Calculated properties

crystal; space group; case; theory; remark; result
TiN; -; -; PBE; -; "DOS within ~0.2 eV of E_F 0.424 states/eV per atom; average Fermi velocity 7.044 10⁵ m/s"
Ag2PdSn; Pmmn; -; LDA; -; DOS within ~0.2 eV of E_F 0.333 states/eV per atom
ReCoSi2; P21; -; LDA; -; DOS within ~0.2 eV of E_F 0.419 states/eV per atom
L10 CoPt; P4/mmm; (110) face, 5.6 Å thick; PBE; -; "DOS within ~0.2 eV of E_F 1.620 states/eV per atom; spin polarization P close to the Fermi level -70.86 %; maximum local spin moment 2.042 μB"
HfTiGe2; Amm2; (010) face, 5.7 Å thick; AM05; -; DOS within ~0.2 eV of E_F 0.851 states/eV per atom
WMo; P21/m; (001) face, 5.2 Å thick; PBE; -; DOS within ~0.2 eV of E_F 1.064 states/eV per atom
Ba2IrO4; -; film, in (001) orientation,, ~13 Å thick, indexed on the ordered crystal's axes, outermost Ba replaced by Pb; r2SCAN; -; DOS within ~0.2 eV of E_F 0.529 states/eV per atom
Sn5Sb; Cm; (010) face, 12.1 Å thick; PBE; doubtful; DOS within ~0.2 eV of E_F 0.424 states/eV per atom
NbW; Cmmm; -; LDA; -; "DOS within ~0.2 eV of E_F 0.566 states/eV per atom; average Fermi velocity 8.215 10⁵ m/s"
Zr2N; P42/mnm; (100) face, 8.1 Å thick; r2SCAN; -; DOS within ~0.2 eV of E_F 0.899 states/eV per atom
Fe2CoNi; P4/mmm; (110) surface, 6.1 Å film; WC; -; "DOS within ~0.2 eV of E_F 0.905 states/eV per atom; spin polarization P close to the Fermi level -59.30 %; maximum local spin moment 2.984 μB"
PdNiGaAs; Pmn21; (010) surface, 11.3 Å film; r2SCAN+rVV10; -; DOS within ~0.2 eV of E_F 0.455 states/eV per atom